DFT results

LuAsTe (P4/nmm); r²SCAN+rVV10; magnetic moment per atom 0.00 μ_B/atom